{"formula": "IrCl(CO)3(ads) → Ir(CO)3(ads) + Cl(ads) on Si-terminated IrSi(011), axes b < a < c, at an H precoverage of 10.2 nm⁻²", "case": "A = 1.57 nm²", "xc": "harmonic transition-state theory on r²SCAN+rVV10//rev-vdW-DF2", "remark": "the same calculation in rev-vdW-DF2 missed its lab check on clean surfaces' barriers; the layer rearranges into a higher form than its reference, and a lower one may exist; any barrier to entering the layer is left out; may be too fast, as any rise to the separated fragments isn't counted", "log10 γ (reaction probability per gas-phase collision with the surface, no blocking by the layer, 300 °C)": 0.0}
{"formula": "O vacancy near the interface in HfO2/SiO2/Si(001)", "case": "0.4 Å into the amorphous SiO2 from interface 3, the second interface of SiO2 with HfO2, at a site bonded to 2 Hf + 1 Si, Fermi level at the VBM of Si, against O2 molecules", "xc": "HISS", "remark": "one site in one model; not checked against measurements", "formation energy of the +1 charge state [eV]": 7.15, "formation energy of the 0 charge state [eV]": 5.89}